Task: estimate the TPSS result for MgY (space group Pm-3m) (on the lattice of MgLa).
Answer: density of states within about 0.2 eV of the Fermi energy 1.309 states/eV per atom and mean carrier speed at the Fermi energy 3.087 10⁵ m/s

Q: What does HISS give for B2 VRu (space group Pm-3m) (at 16 GPa)?
A: The density of states within about 0.2 eV of the Fermi energy is 1.062 states/eV per atom and the mean carrier speed at the Fermi energy is 4.499 10⁵ m/s.